Calculated properties

r2SCAN on r2SCAN+rVV10 geometries gives intact adsorbed TaCl5 on silicon (100) surface in the 2×1 reconstruction with one fluorine atom bonded to each dimer atom (surface coverage 0.85 nm⁻²) a ΔE_vac (adsorbate-covered minus adsorbate-free surface) of -0.35 eV. PBEsol (partly with r2SCAN force constants) + T-matrix gives a W_C center in 4H-SiC (space group P63mc, No. 186) (polytype 4H, h site of the C sublattice, uncharged, relaxed geometry with W off-center like a vacancy-adjacent interstitial) (remark: not checked against measurements; from a small supercell, whose images affect the defect strongly) a lowest frequency of resonant phonon scattering, identified from phase shifts, sharp or broad of 3.6 THz. harmonic transition-state theory on rev-vdW-DF2 predicts that CH2CHCHCH2(a) → CH2CHCHCH(a) + H(a) on the Rh(100) facet (remark: this method missed its lab check on barriers) has a log10(kf/s⁻¹) at 200 °C of 8.5, a log10(kf/s⁻¹) at 300 °C of 9.3, a log10(kf/s⁻¹) at 400 °C of 9.8, a lg(k_rev/s⁻¹) at 300 °C, site-normalised, unit coverages of 8.3 and a reactive sticking coefficient at 300 °C (log10) of 0.0. r2SCAN-D4/SMD//B3LYP-D4 with 12 explicit outer waters predicts that the aqueous equilibrium [Sr(C2O4)(H2O)6] ⇌ [Sr(C2O4)(OH)(H2O)5]⁻ + H⁺ (ligand, in any protonation state: oxalate) (remark: the same calculation in ωB97M-V/SMD missed its lab check; the method's mean absolute error on like measurements is 2.6 log units) has an ionisation constant pKa at 25 °C of 9.6. HSE06 gives HfO2/GaAs(110) interface with a nearby arsenic vacancy (3.1 Å into the GaAs from interface 1, the upper (110) face of GaAs against HfO2, at a site bonded to 4 Ga, Fermi level at the VBM of GaAs, against grey As) (remark: one site in one model; the defect moves or rebonds away from this site; not converged with the cell's size; not checked against measurements) a defect formation energy in charge state -3 of 5.12 eV. BEEF-vdW on rev-vdW-DF2 geometries gives an ordered monolayer of the thiol C12H10S (R-SH → RS* + ½ H2, R = biphenyl-4-yl) on bare (111)-oriented nickel surface (3.85 × 10¹⁴ molecules/cm², 2 per cell) (remark: this kind of calculation missed its lab check; such changes were mostly too negative) a WF shift vs. uncoated substrate of -1.29 eV. r2SCAN+rVV10 gives (B, F) co-doped anatase TiO2 (1 B_Ti + 1 F_O in 16 f.u.) (most stable arrangement identified, P1 cell fully relaxed at 0 GPa, ideal anatase axis convention with a ≤ b) (remark: not checked against measurements; includes local shifts around the defects) a mean polar off-centring of titanium along the a axis of 0.006 Å, an average b-axis polar displacement of titanium atoms of 0.005 Å and an average polar displacement of Ti along c of 0.017 Å. r2SCAN predicts that a free-standing 0.75 nm thick (100) film of OsAl (space group Pm-3m) (5 atomic layers, both faces Al-terminated, 300 K, current along [010], by projection on atomic spheres) has a fraction of the ballistic conductance carried by layer 1 from the top (Al) of 3.4 %, a fraction of the ballistic conductance carried by layer 2 from the top (Os) of 46.0 % and a fraction of the ballistic conductance carried by layer 3 from the top (Al) of 1.1 %. r2SCAN gives a Ni_Ba center in rhombohedral BaTiO3 a no. of unpaired e⁻ (charge +2) of 2, a no. of unpaired e⁻ (charge +1) of 1, a no. of unpaired e⁻ (charge -1) of 1, a Ni site-projected magnetic moment inside the PAW augmentation sphere, defect charge +2 of 0.95 μB, a Ni site-projected magnetic moment inside the PAW augmentation sphere, defect charge +1 of 0.80 μB and a Ni site-projected magnetic moment inside the PAW augmentation sphere, defect charge -1 of 0.92 μB. HSE06 predicts that the (La_Hf–W_Hf) defect complex in monoclinic HfO2 (space group P21/c, No. 14) (charge -2, spin 3/2, about C1 symmetry, nucleus: Hf with 7 O at 2.04 to 2.23 Å, 3.35 Å from the atom with the most spin) (remark: hardly checked against measurements for such a metal; the isotropic part lacks core polarization) has an isotropic hyperfine coupling constant of ¹⁷⁷Hf of 4.69 MHz and a ¹⁷⁷Hf dipolar HFC A_dip (A∥ = A_iso + 2A_dip) of -0.13 MHz. harmonic transition-state theory on rev-vdW-DF2 gives the dissociation of adsorbed Mo(N(CH3)2)4 into adsorbed Mo(N(CH3)2)3 and adsorbed N(CH3)2 on Mo(321) carrying 10.8 O atoms per nm² (A = 1.67 nm²) (remark: this method missed its lab check on clean surfaces' barriers; the barrier may be far too high, as the path may not begin at the reactant's lowest pose; the layer rearranges into a higher form than its reference, and a lower one may exist; may be too fast, as any rise to the separated fragments isn't counted) a log10 of the reactive uptake coefficient at 300 °C, excluding site blocking by the layer of 0.0. r2SCAN-D4 on a saddle from the learned potential OrbMol-v2 gives the gas-phase oxidative addition Rh(EtCp) + GeH4 → RhH(EtCp)(GeH3) (remark: not checked against measurements; DFT didn't confirm this saddle) an electronic energy of the transition state for step 2 of 2 with respect to the separated reactants, triplet pathway of -140.2 kJ mol⁻¹. r2SCAN gives an extra W atom in amorphous Ru46W28N26 (relaxed from the largest voids, mean over sites) (remark: a learned potential made the glass) a net atomic charge of W from Bader analysis, saddle point of the easiest hop of 1.26 e, a V_Bader(W) at the lowest-barrier saddle point of 13.5 Å³, a μ(W) at the saddle point, lowest-barrier hop of 0 μB and a nearest-neighbor distance of W at the saddle point of the lowest-barrier hop of 2.02 Å. a mean-field microkinetic model on r2SCAN+rVV10//rev-vdW-DF2 (worse than guessing on published processes) predicts that thermal atomic layer deposition of Ti5Si3 on the Si/Ti-terminated Ti5Si3(0001) surface using Ti(CH3CH(CH3)O)_4 followed by SiH3N(CH3)2 (doses: 10 Pa for 2 s then 100 Pa for 10 s, with 5 s purges) (remark: this model missed its lab check; the model has no sink for the precursor's carbon, so any that stays limits growth; no growth of Ti5Si3, with solid SiC favoured; that may be false, as this functional puts deposition too far uphill) has a net Si loading per cycle at T = 400 °C of 0.00 atoms/nm² and a net Ti loading per cycle at T = 400 °C of 0.00 atoms/nm². RPBE//PBE0-D3(BJ) gives the gas-phase reaction Zn(C2H5)2 → Zn(CH3CH) + C2H6 (remark: not checked against measurements) a reaction enthalpy at 298 K of 214.7 kJ mol⁻¹. r2SCAN gives Zr at the Σ13 (510)[001] symmetric tilt grain boundary in fcc Cu (substituting for Cu 1.9 Å from the boundary plane, one solute atom per 0.98 nm²) (remark: this method missed its lab check) a solute segregation energy, referenced to a substitutional site in bulk Cu (negative values favour segregation) of -0.48 eV. B3LYP-D4/C-PCM gives the fourth transition state in the aqueous cleavage of the Ti-O bond of Ti(OH)2F-OTi(OH)3 (a cluster model of TiO2) by H2O2 (keeping its O-O bond) (3 further explicit waters, etchant at 1 mol/L, a path on which the metal first binds the new group; at this point: Ti-O breaks) a Ti-O bond distance (bond to the leaving group) of 2.832 Å and a modulus of the imaginary frequency ωi of 82 1/cm. HSE06 ΔSCF on r2SCAN+rVV10 geometries gives a C atom (bonded to H, N and 2 C; one of 2 alike) of intact adsorbed SiH3(NiPr2) on bare Ge(100) in the p(2×2) buckled-dimer reconstruction (surface coverage 0.78 nm⁻²) (remark: its lab check passed, but had no case like this) a BE(C 1s) relative to E_vac of the surface prior to adsorption (single-line experimental calibration) of 291.02 eV. r2SCAN gives Rh interstitial in a-TiSi2O6 (defect charge -1, energetically preferred site of each cell, arithmetic mean over cells) (remark: this method missed its lab check; a learned potential made the glass) a nearest-neighbor distance of Rh of 2.00 Å. HISS predicts that the (Mg_Hf–H_i) defect complex in ordered Hf0.5Zr0.5O2 (space group Pc, No. 7) (net magnetization 1 μB (q = 0), 0 μB (q = -1), metastable geometry for q = -1) (remark: one charge is never the lowest (negative U); such barriers missed their lab check, and real ones can be far lower) has a classical electron-capture energy barrier from the crossing of the configuration-coordinate curves, initial charge 0 of 2.13 eV and an electron capture barrier from Marcus theory (initial charge state 0) of 1.85 eV. PBEsol predicts that polar o-phase (Pca21) Hf0.5Zr0.5O2 containing uncompensated O vacancies at a site concentration of 1.56% (ε = +2% (biaxial), (111) film, Hf16Zr16O63 SQS supercell, uniform P reversal, oxygen moving across the cation planes via a Pbcm structure) (remark: not checked against measurements) has an energy barrier for polarization reversal of 158.2 meV per formula unit, a relative energy of the reversed state (initial state = 0, dopants not redistributed) of -2.9 meV per formula unit and a Psp (half the switching charge along c) of 69.5 μC cm⁻². harmonic transition-state theory on r2SCAN+rVV10//rev-vdW-DF2 predicts that the reaction Ni(tmeda)Cl2* → NiCl2* + tmeda* on Ni/Si-terminated NiSi(111) precovered with 5.2 Cl per nm² (1.54 nm² cell, tmeda: tetramethylethylenediamine) (remark: the same calculation in rev-vdW-DF2 missed its lab check on clean surfaces' barriers; the layer rearranges into a higher form than its reference, and a lower one may exist; the search may have missed a lower arrangement of the layer; the path may rise further; only an estimate, as no saddle converged; may be too fast, as any rise to the separated fragments isn't counted; may be bound too weakly, as this method favours another spin) has a log10(kf/s⁻¹) at 200 °C of 12.9, a log10(kf/s⁻¹) at 300 °C of 12.7 and a log10(kf/s⁻¹) at 400 °C of 12.6. HSE06 on r2SCAN geometries gives a Zn atom (bonded to 4 O at 1.92 to 2.06 Å) in amorphous multicomponent oxide with In, Ga and Zn cations in a mole ratio of 2:1:3 (quenched sample no. 4, free of defects) (remark: such values missed their lab check; a learned potential made the glass) a ⁶⁷Zn NMR quadrupolar coupling parameter C_Q of 13.1 MHz. RPBE//r2SCAN+rVV10 predicts that restructured a-Al2O3 with OH groups after adsorption of 0.9 HCl molecules per nm² (cell area 1.11 nm²) (remark: a rebuilt layer, which a real surface needn't reach; one patch of a glass that a learned potential made) has a surface-modification-induced change in vacuum level relative to the electrostatic potential at the slab center of 0.18 eV. r2SCAN predicts that wz-ZnO with La and compensating vacancies on 8.33% and 4.17% of the cation lattice sites, respectively (zero stress, one Zn42La4O48 SQS supercell, best unconstrained minimum-energy path found for switching 48 f.u.) (remark: not checked against measurements) has an energy barrier for polarization reversal of 55.2 meV per formula unit. r2SCAN+rVV10 on r2SCAN geometries predicts that (001) cleavage through a layer of substitutional O on Si sites in tetragonal MoSi2 (space group I4/mmm, No. 139) (C11b-type structure, O coverage 2.44 nm⁻² (1 per 4 in-plane primitive cells), neutral supercell, cut across a 1.33 Å interplanar gap, both faces Si-terminated) (remark: not checked against measurements) has a change in the work of rigid separation from the pure host value, per oxygen atom of -2.25 eV, a critical stress σc for rigid cleavage, estimated at the r²SCAN peak-stress opening of 31.0 GPa and a relative change in peak traction compared with the pure crystal, estimated at the r2SCAN peak opening of -14.7 %. r2SCAN gives an Sb atom inserted into amorphous SiBCN containing 8% H (defect charge 0, energetically preferred site of each cell, arithmetic mean over cells) (remark: not checked against measurements; the glass is a bond-switching model; the guest binds to a flaw of the glass in some cells; the glass settled further in some cells; an electronic state is unsure) a formation energy in the Sb-rich limit (bulk Sb reference) of 1.10 eV and a solution energy relative to a free antimony atom of -1.44 eV. HSE06 ΔSCF on r2SCAN+rVV10 geometries predicts that an F atom (bonded to 2 Zr of the surface) of reacted ClF3 (split into ClF (on O and Zr) and 2 × F (on Zr)) on bare monoclinic ZrO2(-111) (coverage 0.75 per nm²) (remark: not checked against measurements; other products may be lower) has a F 1s CLS relative to gas-phase ClF3 (F bonded to Cl, averaged over 3 atoms) of -3.52 eV. r2SCAN gives diffusion of the pair of substitutional Cu and a vacancy on Al sites along the Σ11 (113)[1-10] symmetric tilt grain boundary in L12 Al3Sc (remark: not checked against measurements; a lower path may exist) a migration energy along [1-10] of 0.90 eV, a migration energy along [33-2] of 1.35 eV, a lowest-direction migration energy relative to bulk of -0.25 eV and a migration barrier in the easiest direction minus the bulk's, plus the segregation energy of -0.17 eV. r2SCAN gives LuPdGe (space group Imm2) (r2SCAN structure, axes a < c < b) a mean Fermi velocity vF of 5.18 ×10⁵ m/s. r2SCAN on HSE06 geometries predicts that As on Ga's site in zinc-blende GaP (space group F-43m) (charge -1, spin 1/2, about C3v symmetry, nucleus: Ga with 4 P at 2.35 to 2.36 Å, 6.97 Å from the atom with the most spin, mean of 3 alike) has an integrated spin magnetization in the atom's Voronoi volume of 0.005 electrons. rev-vdW-DF2 gives CH3CHOH* on Ru(0001) bearing 1.9 pre-adsorbed 1,3-cyclohexadiene (chd) molecules per nm² (1.59 nm² cell, chd: 1,3-cyclohexadiene) (remark: this method missed its lab check on clean surfaces) a formation energy relative to CH4(g), H2O(g) and H2(g) of 1.37 eV.